zavaritskite (BiOF), (001) facet, atoms: as cut by r²SCAN+rVV10 → depth of the valence band maximum below the vacuum level in semilocal DFT 7.30 eV, semilocal EA 3.55 eV
monoclinic Th(NH2)N (P2_1) by HSE06 → computed direct gap E_g^dir 4.00 eV
orthorhombic BaAg4S3 (Cmcm) by HSE06 → computed energy band gap 1.82 eV
rhombohedral AcWN3 (R3c) by r²SCAN → mass density 11.07 g cm⁻³, energy relative to competing phases -80 meV per atom, atomization energy per atom 6.37 eV atom⁻¹
CaMgS2 (R-3m) by HSE06 → computed energy band gap 3.79 eV
0.65 µm of AlSb, doped to 1e15 cm⁻³ by VASP (PBE) → breakdown voltage 18.9 V, electron impact ionization threshold 2.19 eV, electron drift velocity at breakdown 0.614 10⁷ cm/s
trigonal HfSn2S6 (P-3m1) by HSE06 → computed direct gap E_g^dir 2.52 eV
cubic Hg3Se2F2 (I2_13) by r²SCAN+rVV10 → average volume per atom 20.4 Å3/atom
TiC on 1.8 nm HfO2 and 0.74 nm SiO2, cap plane with 1 Al, oxygen plane with 2 N, contact plane with 4 Hf by GGA-PBEsol → interfacial separation energy 8.02 J/m²
platinum on palladium on iridium (111) at a temperature of 200 °C by our DFT code (PBE) → d-band centroid -2.36 eV, lowest ΔE for place exchange with the second layer 0.02 eV, ν_M–CO (atop) 487 cm⁻¹, desorption temperature 444 K, θ(CO) 0.41 ML
(110) orthorhombic CsCuO surface (Cmcm) by r²SCAN+rVV10 → surface formation energy 0.26 J/m²
trigonal Si2O(BO3)2 (P-3) by r²SCAN → average volume per atom 12.6 Å3/atom